{"compound": "Cs2CuAuCl6", "space_group": "I4/mmm", "method": "r2SCAN", "strong-absorption onset (α = 10 μm⁻¹) [eV]": 0.590, "refractive index at a wavelength of 589 nm": 0.978, "refractive index at a wavelength of 193 nm": 1.819, "imaginary part of the refractive index at 193 nm": 0.200}
{"compound": "Zn2HfO4", "space_group": "Pbam", "method": "HSE06", "strong-absorption onset (α = 10 μm⁻¹) [eV]": 5.620, "power reflection coefficient at 589 nm [%]": 10.67, "refractive index at a wavelength of 589 nm": 1.970, "imaginary part of the refractive index at 589 nm": 0.000, "refractive index at a wavelength of 193 nm": 2.451, "imaginary part of the refractive index at 193 nm": 0.272}
{"compound": "TiTeSe4O12", "space_group": "P-1", "method": "PBEsol", "strong-absorption onset (α = 10 μm⁻¹) [eV]": 2.995, "power reflection coefficient at 589 nm [%]": 21.01, "refractive index at a wavelength of 589 nm": 2.685, "imaginary part of the refractive index at 589 nm": 0.128, "refractive index at a wavelength of 193 nm": 1.700, "imaginary part of the refractive index at 193 nm": 1.330}
{"compound": "Mg4CdBeS3Te3", "space_group": "Cm", "method": "HSE06", "strong-absorption onset (α = 10 μm⁻¹) [eV]": 4.199, "power reflection coefficient at 589 nm [%]": 16.50, "refractive index at a wavelength of 589 nm": 2.368, "imaginary part of the refractive index at 589 nm": 0.000, "refractive index at a wavelength of 193 nm": 2.429, "imaginary part of the refractive index at 193 nm": 1.917}